First-principles data

Formula	Space group	Method	Mean atomic volume [Å³/atom]
orthorhombic Sc3Fe2AlO9	#65	GGA-PBEsol	9.6
hexagonal LiInO2	#194	GGA-PBE	13.9